Task: estimate the r2SCAN+rVV10 result for the band of the antisymmetric Si-O stretch of O bonded to two Si (one mode per cell) at the reacting site after the step O-H* + SiMe3(NMe2) → O-SiMe3* + HNMe2 on hydroxylated α-cristobalite SiO$_2$(101) (single silanols, 4.9 OH/nm²) (slab model with a cell area of 1.6 nm²) (remark: not checked against measurements; the product may have lower forms).
Answer: integrated IR absorption intensity per cell, polarised along the surface normal 330 km/mol

Q: What does rev-vdW-DF2 give for the band of the Si-N stretch of NH2 bonded to Si (mixed with the motion of the slab's own bonds; the higher in wavenumber of 2 such; 2 modes per cell) at the reacting site before the step N-H* + N-Hf(NH2)3* → (N)2Hf(NH2)2* + NH3 (earlier: HfCl4 binds at N-H and loses Cl as HCl, then NH3 replaces the grafted group's Cl with NH2, releasing HCl (three times)) on β-Si$_3$N$_4$(0001) covered with NH$_2$ (6.0 nm⁻²) and NH (6.0 nm⁻²) (slab model with a cell area of 1.5 nm²) (remark: not checked against measurements; less sure, as it couples to atoms that were held)?
A: The integrated IR absorption intensity per cell, polarised along the surface normal is 92 km/mol.

Q: What does r2SCAN+rVV10 give for the band of the symmetric C-H stretch of CH3 bonded to Si (3 modes per cell) at the reacting site after the step N-H* + SiMe3(NMe2) → N-SiMe3* + HNMe2 on Si(100)-(2×1) with coadsorbed NH$_2$ and H (one pair per dimer, all NH$_2$ along one edge of the dimer row) (slab model with a cell area of 1.2 nm²) (remark: not checked against measurements; the product may have lower forms)?
A: The integrated IR absorption intensity per cell, polarised along the surface normal is 2.7 km/mol.

Q: What does r2SCAN+rVV10 give for the band of the antisymmetric Si-O stretch of O bonded to Ga and Si (mixed with the Ga-O stretch of O bonded to Ga and Si; one mode per cell) at the reacting site after the step O-H* + O-SiH3* → (O)2SiH2* + H2 (earlier: SiH3(NiPr2) binds at O-H and loses NiPr2 as HNiPr2) on a-InGaZnO$_4$ with 6.9 surface OH sites per nm² (slab model with a cell area of 1.2 nm²) (remark: not checked against measurements; one small patch, and a learned potential made the glass; the product may have lower forms)?
A: The integrated IR absorption intensity per cell, polarised along the surface normal is 0.2 km/mol.

Q: What does DFT (PBEsol) give for the band of the in-plane vibration of H bonded to three Ru (the lower in wavenumber of 2 such; one mode per cell) at the reacting site after the step BH3 → BH2* + H* on clean Ru(0001) (slab model with a cell area of 1.0 nm²) (remark: not checked against measurements; the product may have lower forms)?
A: The integrated IR absorption intensity per cell, polarised along the surface normal is 0.0 km/mol.

Q: What does DFT (PBEsol) give for the band of the bend of OH bonded to Hf (one mode per cell) at the reacting site after the step O-H* + RuCp2 → O-Ru(C5H5)* + CpH on hydroxylated (-111)-oriented monoclinic HfO$_2$ surface with 2.3 × 10¹⁴ terminal and 2.3 × 10¹⁴ bridging OH per cm² (slab model with a cell area of 1.3 nm²) (remark: not checked against measurements; the product may have lower forms)?
A: The integrated IR absorption intensity per cell, polarised along the surface normal is 20 km/mol.

Task: estimate the rev-vdW-DF2 result for the band of the antisymmetric C-H stretch of CH3 bonded to three Mo (the lower in wavenumber of 2 such; one mode per cell) at the reacting site before the step Me* + H* → CH4 (earlier: CH4 dissociates at a bond to H) on clean Mo(110) (slab model with a cell area of 1.1 nm²) (remark: not checked against measurements).
Answer: integrated IR absorption intensity per cell, polarised along the surface normal 0.0 km/mol

Q: What does DFT (PBEsol) give for the band of the less bonded S-H stretch of hydrogen-bonded SH2 bonded to Zn (one mode per cell) on zincblende ZnS(110) surface with one H$_2$S adsorbed per surface Zn atom and 1/3 of the molecules dissociated to SH + H (slab model with a cell area of 1.2 nm²) (remark: not checked against measurements)?
A: The integrated IR absorption intensity per cell, polarised along the surface normal is 2.8 km/mol.